DFT results

r²SCAN+U shifted to the HSE06 gap run on CoBaO2Cl (Cmcm, no. 63) finished: real part of the refractive index for E ∥ a at 589 nm = 1.92, refractive index along the b axis at 589 nm = 1.69, refractive index n in the crystallographic c direction at λ = 589 nm = 2.01
r²SCAN+rVV10 shifted to the HSE06 gap run on DyPbTlCl6 (P-31c, no. 163) finished: ordinary refractive index at 589 nm = 1.93, refractive index n in the crystallographic c direction at λ = 589 nm = 1.88
r²SCAN shifted to the HSE06 gap run on CaNaHCl2 (P4/nmm, no. 129) finished: ordinary refractive index at 589 nm = 1.76, refractive index n in the crystallographic c direction at λ = 589 nm = 1.75
r²SCAN shifted to the HSE06 gap run on Ta3O6N (Cm, no. 8) finished: refractive index along the b axis at 589 nm = 2.26, index of refraction at 589 nm for light polarized 46° from the c-axis = 2.26, n (λ = 589 nm, E at 16° to a) = 2.29
r²SCAN+rVV10 shifted to the HSE06 gap run on Tl4S3 (P2_1/c, no. 14) finished: refractive index along the b axis at 589 nm = 3.74, n (λ = 589 nm, E at 48° to a) = 3.65, index of refraction at 589 nm for light polarized 34° from the c-axis = 3.98
r²SCAN shifted to the HSE06 gap run on InSbO4 (Cmmm) finished: real part of the refractive index for E ∥ a at 589 nm = 2.00, refractive index along the b axis at 589 nm = 1.95, refractive index n in the crystallographic c direction at λ = 589 nm = 2.05
r²SCAN+rVV10 shifted to the HSE06 gap run on Dy3NdK4Te8 (R-3m, no. 166) finished: ordinary refractive index at 589 nm = 2.94, refractive index n in the crystallographic c direction at λ = 589 nm = 2.60
r²SCAN+U shifted to the HSE06 gap run on CH3CeO7S (P43) finished: ordinary refractive index at 589 nm = 1.63, refractive index n in the crystallographic c direction at λ = 589 nm = 1.61
r²SCAN+rVV10 shifted to the HSE06 gap run on PuLa2Na3Se6 (C2/m, no. 12) finished: index of refraction at 589 nm almost perpendicular to the ab-plane = 2.20, refractive index along the b axis at 589 nm = 2.37, n (λ = 589 nm, E at 3° to a) = 2.38
r²SCAN shifted to the HSE06 gap run on Ag8TeSe6 (Pmn21) finished: real part of the refractive index for E ∥ a at 589 nm = 3.96, refractive index along the b axis at 589 nm = 3.73, refractive index n in the crystallographic c direction at λ = 589 nm = 3.78
r²SCAN shifted to the HSE06 gap run on Ta2CaO6 (C2/m, no. 12) finished: refractive index along the b axis at 589 nm = 1.90, index of refraction at 589 nm for light polarized 8° from the c-axis = 1.91, refractive index n for 589 nm light polarised nearly normal to the b–c plane = 2.05
r²SCAN+U shifted to the HSE06 gap run on Cr4Y3LaO12 (Pm, no. 6) finished: refractive index along the b axis at 589 nm = 2.14, n (λ = 589 nm, E at 8° to a) = 2.16, index of refraction at 589 nm almost perpendicular to the ab-plane = 2.17
r²SCAN shifted to the HSE06 gap run on TcCaO4 (I4_1/a, no. 88) finished: ordinary refractive index at 589 nm = 2.11, refractive index n in the crystallographic c direction at λ = 589 nm = 2.17
r²SCAN shifted to the HSE06 gap run on PbCdSe2O8 (R-3, no. 148) finished: ordinary refractive index at 589 nm = 1.96, refractive index n in the crystallographic c direction at λ = 589 nm = 1.93
r²SCAN+U shifted to the HSE06 gap run on MoCrNa2O4 (P2/m, no. 10) finished: RI (λ = 589 nm, ⊥ ab plane) = 1.99, real part of the refractive index for E ∥ a at 589 nm = 2.22, refractive index along the b axis at 589 nm = 2.24
r²SCAN+U shifted to the HSE06 gap run on NiMg30CuO32 (P4/mmm, no. 123) finished: ordinary refractive index at 589 nm = 1.67, refractive index n in the crystallographic c direction at λ = 589 nm = 1.68
r²SCAN+rVV10 shifted to the HSE06 gap run on Cd(NH2)I (Pmma) finished: real part of the refractive index for E ∥ a at 589 nm = 2.10, refractive index along the b axis at 589 nm = 2.06, refractive index n in the crystallographic c direction at λ = 589 nm = 2.00
r²SCAN+rVV10 shifted to the HSE06 gap run on K5Cs2O2Cl3 (I4/mmm, no. 139) finished: ordinary refractive index at 589 nm = 1.62, refractive index n in the crystallographic c direction at λ = 589 nm = 1.74
r²SCAN+rVV10 shifted to the HSE06 gap run on KInS2 (C2/c) finished: index of refraction at 589 nm for light polarized 39° from the c-axis = 2.15, refractive index along the b axis at 589 nm = 2.17, n (λ = 589 nm, E at 27° to a) = 2.17
r²SCAN shifted to the HSE06 gap run on ZnTlCsF4 (P2_1/m, no. 11) finished: index of refraction at 589 nm for light polarized 4° from the c-axis = 1.66, refractive index n for 589 nm light polarised nearly normal to the b–c plane = 1.69, refractive index along the b axis at 589 nm = 1.71
r²SCAN+rVV10 shifted to the HSE06 gap run on C6H14F2MoN2O4 (C2/c, no. 15) finished: n (λ = 589 nm, E at 19° to a) = 1.58, refractive index along the b axis at 589 nm = 1.70, index of refraction at 589 nm for light polarized 30° from the c-axis = 1.82
r²SCAN+rVV10 shifted to the HSE06 gap run on AsF5 (P63/mmc) finished: ordinary refractive index at 589 nm = 1.42, refractive index n in the crystallographic c direction at λ = 589 nm = 1.43
r²SCAN+U shifted to the HSE06 gap run on CoLi3NaTeO6 (C2, no. 5) finished: RI (λ = 589 nm, ⊥ ab plane) = 1.79, refractive index along the b axis at 589 nm = 1.84, real part of the refractive index for E ∥ a at 589 nm = 1.85
r²SCAN+U shifted to the HSE06 gap run on Mo2AcRbO7 (P4/mmm, no. 123) finished: ordinary refractive index at 589 nm = 2.35, refractive index n in the crystallographic c direction at λ = 589 nm = 2.30